First-principles data

Q: What does r2SCAN+rVV10 give for a top Mg atom (originally bonded to 5 O) carrying 2 Cl and 1 CH3CN (the surface has 2 H on its O atoms) on pristine MgO(100) surface (1.41 nm² slab cell) (remark: a state may be metastable)?
A: The atomic charge of Mg from Bader analysis is 1.74 e, the summed ligand Bader charge is -1.76 e, the outward movement of the Mg atom is 1.23 Å, the shortest bond length between the Mg atom and the surface is 2.01 Å and the number of remaining Mg–surface bonds is 2.